First-principles data

crystal & space group & case & theory & remark & result \\
\hline
Cu2 Mg1 Zn1 & P4/mmm & - & WC & doubtful: it includes the strain energy of another functional's geometry & formation energy -0.07 eV atom⁻¹ \\
tin disulfide & R-3m & - & optB88-vdW & - & lowest zone-center optical phonon frequency (negative if imaginary) 180.9 1/cm \\
In5Al3P8 & Cm & - & DSH & - & calculated lowest direct bandgap 2.315 eV \\
Ir1 Mo1 & Amm2 & - & PBEsol & - & bulk resistivity at room temperature 30.4 μΩ cm \\
Bi1 Hg1 P1 & P3m1 & at the lattice parameters of HgSbP & vdW-DF3-opt2 & - & calculated electronic band gap 0.00 eV \\
zirconium tungstate & P-3m1 & - & LDA & - & effective mass of electrons 0.73 m₀ \\
Hg5 Se2 Te3 & R3m & - & HSE06 & - & calculated electronic band gap 0.00 eV \\
Ag1 As1 S1 & Pnma & - & r²SCAN & - & formation energy -0.14 eV atom⁻¹ \\